{"compound": "hydroxylated monoclinic HfO2(-111), with 2.3 terminal OH and 2.3 bridging OH per nm²", "system": "gain peak (mostly the O-H stretch of hydrogen-bonded OH bonded to two Hf; the lower in wavenumber of 2 such) in the infrared difference spectrum (after less before, reacting groups only, field normal to the surface, 20 cm-1 line width) of the step O-H* + Si(nPr)Cl3 → O-Si(nPr)Cl2* + HCl, 1.3 nm² cell", "method": "r²SCAN+rVV10", "remark": "such values missed their lab check in r2SCAN+rVV10; the product may have lower forms", "band position (harmonic approximation) [1/cm]": 3266}
{"compound": "amorphous InGaZnO4 with 6.9 OH per nm²", "system": "band of the Al-O stretch of O bonded to Al, Ga and In (mixed with the In-O stretch of O bonded to Al, Ga and In; one mode per cell) at the reacting site before the step O-AlMe(OiPr)* + H2O → O-Al(OH)(OiPr)* + CH4 (earlier: AlMe2(OiPr) monomer binds at O-H and loses Me as CH4), 1.2 nm² cell", "method": "rev-vdW-DF2", "remark": "such values missed their lab check in r2SCAN+rVV10; one small patch, and a learned potential made the glass", "band position (harmonic approximation) [1/cm]": 719}
{"compound": "hydroxylated (101) face of α-cristobalite SiO₂ with 4.9 OH nm⁻² present as single silanols", "system": "band of the Si-O stretch of OH bonded to Si (mixed with the bend of OH bonded to Si; motion of the slab's own bonds; 9 modes per cell) at the reacting site before the step O-H* + Hf(OiPr)4 → O-Hf(OiPr)3* + iPrOH, 1.6 nm² per periodic cell", "method": "rev-vdW-DF2", "remark": "such values missed their lab check in r2SCAN+rVV10", "harmonic band position averaged over modes with intensities as weights [1/cm]": 900}
{"compound": "NH₂/H-terminated GaN(10-10) (one NH₂ on each surface Ga, one H on each surface N)", "system": "loss peak (mostly the N-H stretch of weakly hydrogen-bonded NH bonded to three Ga) in the infrared difference spectrum (after less before, reacting groups only, field normal to the surface, 20 cm-1 line width) of the step N-H* + SiMe3(NMe2) → N-SiMe3* + HNMe2, 1.0 nm² per periodic cell", "method": "r²SCAN+rVV10", "remark": "the product may have lower forms", "band position (harmonic approximation) [1/cm]": 3329}
{"compound": "Si(100)-2×1 saturated with one OH and one H per dimer (OH groups aligned on one side of the row)", "system": "band of the antisymmetric Hf-O stretch of O bonded to Hf and Si (mixed with the Si-O stretch of O bonded to Hf and Si; one mode per cell) at the reacting site after the step O-H* + O-HfCl3* → (O)2HfCl2* + HCl (earlier: HfCl4 binds at O-H and loses Cl as HCl), 1.2 nm² per periodic cell", "method": "DFT-PBEsol", "remark": "the product may have lower forms", "band position (harmonic approximation) [1/cm]": 525}
{"compound": "β-Si₃N₄(0001) with 6.0 NH₂/nm² and 6.0 NH/nm²", "system": "band of the rock of CH2 bonded to C and Si (mixed with the rock of CH2 bonded to two C; one mode per cell) at the reacting site after the step N-H* + Si(nPr)(OMe)3 → N-Si(nPr)(OMe)2* + MeOH, 1.5 nm² per periodic cell", "method": "r²SCAN+rVV10", "remark": "such values missed their lab check in r2SCAN+rVV10; the product may have lower forms", "band position (harmonic approximation) [1/cm]": 681}
{"compound": "clean (0001) surface of ruthenium", "system": "band of the rock of CH3 bonded to Pt (6 modes per cell) at the reacting site after the step Pt(MeCp)Me3 → C9H15Pt* + H* (Pt(MeCp)Me3 dissociates at a C-H bond of the ring's methyl), 1.0 nm² per periodic cell", "method": "rev-vdW-DF2", "remark": "such values missed their lab check in r2SCAN+rVV10; the product may have lower forms", "harmonic band position averaged over modes with intensities as weights [1/cm]": 849}
{"compound": "2H-WSe₂", "system": "O–P complex (O_Se–P_Se), 2H polytype, at the measured lattice, charge 0, C1 symmetry, local vibrational mode: the 3rd highest of 7", "method": "DFT-PBEsol", "harmonic wavenumber ν̃ [1/cm]": 481}
{"compound": "clean (111) surface of iridium", "system": "band of the bend of CH bonded to two C and Ru (the 5th highest in wavenumber of 5 such; 3 modes per cell) at the reacting site after the step Ru(EtCp)2 → C14H17Ru* + H* (Ru(EtCp)2 dissociates at a C-H bond of an ethyl's CH3), 1.0 nm² per periodic cell", "method": "DFT-PBEsol", "remark": "such values missed their lab check in r2SCAN+rVV10; the product may have lower forms", "harmonic band position averaged over modes with intensities as weights [1/cm]": 796}
{"compound": "bare Mo(110)", "system": "band of the bend of OH bonded to three Mo (the higher in wavenumber of 2 such; one mode per cell) at the reacting site after the step H2O → OH* + H* (H2O dissociates at a bond to H), 1.1 nm² cell", "method": "DFT-PBEsol", "remark": "such values missed their lab check in r2SCAN+rVV10; the product may have lower forms", "band position (harmonic approximation) [1/cm]": 589}
{"compound": "4H-SiC", "space_group": "P6₃mc, #186", "system": "complex of Mg incorporated on the Si sublattice and vanadium incorporated on the Si sublattice, 4H polytype, charge 0, Cs symmetry, local vibrational mode: the highest of 3, mostly of atoms other than the defect's Mg, in a phonon gap", "method": "RPBE at r²SCAN's lattice", "remark": "its lab check passed, but had no case like this", "harmonic frequency calculated in the 96-atom host supercell with one k-point [1/cm]": 674}